Computed values

Al3PAsSb (Cm)
functional: DFT (PBE)
lowest optical phonon frequency at Γ (imaginary shown as negative): 79.26 cm^-1

Mg2Pb (Fm-3m), +3% uniaxial strain along [001]
functional: PET-OMat-S (machine-learned potential)
lowest optical phonon frequency at Γ (imaginary shown as negative): 155.4 cm^-1

TiAlN2 (P3m1)
functional: DFT (PBEsol)
lowest optical phonon frequency at Γ (imaginary shown as negative): 133.2 cm^-1

InGaAlSb3 (Imm2), +1% uniaxial strain along [001]
functional: DFT (PBEsol)
lowest optical phonon frequency at Γ (imaginary shown as negative): 41.04 cm^-1

MoSeS (P-6m2)
functional: GFN1-xTB (tight binding)
remark: doubtful: it relaxed to a cell whose proportions differ from the given one's by over 8%
lowest optical phonon frequency at Γ (imaginary shown as negative): 13.45 cm^-1

Ga3AlAs4 (P3m1), +1.5% uniaxial strain along [0001], other dimensions held
functional: GFN1-xTB (tight binding)
lowest optical phonon frequency at Γ (imaginary shown as negative): 39.71 cm^-1

PbLaAlO4 (I4mm)
functional: DFT (PBEsol)
lowest optical phonon frequency at Γ (imaginary shown as negative): 62.26 cm^-1
mean high-frequency relative permittivity: 6.000
n_avg (long-wavelength limit, mean over directions): 2.449
refractive index difference ne − no: -0.097

LiCaMg2 (P4/mmm), +3.6% biaxial strain in the (001) plane
functional: DFT (PBEsol)
lowest optical phonon frequency at Γ (imaginary shown as negative): 155.0 cm^-1

Y2CrMnO6 (P-6m2)
functional: MACE-MPA-0 (machine-learned potential)
lowest optical phonon frequency at Γ (imaginary shown as negative): 73.05 cm^-1

PbPt2S2Te (P-4m2)
functional: PET-OMAD-S (machine-learned potential)
lowest optical phonon frequency at Γ (imaginary shown as negative): 10.42 cm^-1

ordered In0.5Al0.5P (P-4m2)
functional: RPBE
lowest optical phonon frequency at Γ (imaginary shown as negative): 105.5 cm^-1

SrPb3 (Pm-3m)
functional: DFT (PBEsol)
lowest optical phonon frequency at Γ (imaginary shown as negative): 15.32 cm^-1

CaF2-type nickel disilicide, P = 16 GPa
functional: DFT (PBE)
lowest optical phonon frequency at Γ (imaginary shown as negative): 354.3 cm^-1

3R-tungsten(IV) sulfide (R3m), +2% (10-10) biaxial strain
functional: GFN1-xTB (tight binding)
lowest optical phonon frequency at Γ (imaginary shown as negative): 302.7 cm^-1

GaTaO4 (I41/amd)
functional: PET-OMAD-S (machine-learned potential)
lowest optical phonon frequency at Γ (imaginary shown as negative): 113.3 cm^-1

ordered Hg0.5Mg0.5Se0.5Te0.5 (R3m), under +4.5% shear between [11-20] and [0001]
functional: DFT (PBEsol)
lowest optical phonon frequency at Γ (imaginary shown as negative): 28.89 cm^-1

413 MAX phase Ti4AlN3
functional: DFT (PBEsol)
lowest optical phonon frequency at Γ (imaginary shown as negative): 69.28 cm^-1

tetragonal PbTiO3 (P4mm)
functional: PET-OMAD-S (machine-learned potential)
remark: doubtful: it relaxed to a cell whose proportions differ from the given one's by over 8%
lowest optical phonon frequency at Γ (imaginary shown as negative): 88.73 cm^-1

ilmenite magnesium titanium trioxide
functional: DFT (PBEsol)
lowest optical phonon frequency at Γ (imaginary shown as negative): 223.7 cm^-1

ordered Ge0.75Si0.25 (P-4m2), (100)-plane biaxial strain: -3%, cell clamped out of plane
functional: PET-MAD-S 1.6 (machine-learned potential)
lowest optical phonon frequency at Γ (imaginary shown as negative): 86.15 cm^-1

HfRe2 (P6_3/mmc)
functional: SevenNet-l3i5 (machine-learned potential)
lowest optical phonon frequency at Γ (imaginary shown as negative): 57.24 cm^-1

LuYO3 (P3m1)
functional: SevenNet-l3i5 (machine-learned potential)
lowest optical phonon frequency at Γ (imaginary shown as negative): 112.3 cm^-1

ordered Si0.5Ge0.5 (R-3m)
functional: DFT (PBEsol)
lowest optical phonon frequency at Γ (imaginary shown as negative): 80.41 cm^-1

ordered Zr0.5Ti0.5Te2, two-dimensional crystal, ε_biax = +2.4% in plane
functional: r²SCAN+D3(BJ)-ATM
remark: doubtful
lowest optical phonon frequency at Γ (imaginary shown as negative): 47.15 cm^-1

Sn2PbZrO6 (Fm-3m)
functional: DFT (PBEsol)
lowest optical phonon frequency at Γ (imaginary shown as negative): -213.3 cm^-1

Li2ZnCdP2 (P-4m2), -1% uniaxial strain along [100]
functional: CHGNet 0.3.0 (machine-learned potential)
lowest optical phonon frequency at Γ (imaginary shown as negative): 55.27 cm^-1

HfSiTe (hafnium silicon telluride), two-dimensional crystal, ε_biax = +2% in plane
functional: SevenNet-0 (machine-learned potential)
lowest optical phonon frequency at Γ (imaginary shown as negative): 41.54 cm^-1

Mn8CN (Fm-3m)
functional: MACE-MPA-0 (machine-learned potential)
lowest optical phonon frequency at Γ (imaginary shown as negative): 46.00 cm^-1

KSnP (P6_3mc)
functional: DFT (PBEsol)
lowest optical phonon frequency at Γ (imaginary shown as negative): 40.99 cm^-1

ordered PbTe0.5S0.5 (R-3m), +3% (0001) biaxial strain
functional: DFT (PBE)
lowest optical phonon frequency at Γ (imaginary shown as negative): -49.24 cm^-1

Y2MgZrO6 (P2_1/c)
functional: MACE-MPA-0+D3(BJ) (machine-learned potential)
lowest optical phonon frequency at Γ (imaginary shown as negative): 93.71 cm^-1

ordered InP0.5As0.5 (P-4m2), P = 1 GPa
functional: DFT (PBE)
lowest optical phonon frequency at Γ (imaginary shown as negative): 57.22 cm^-1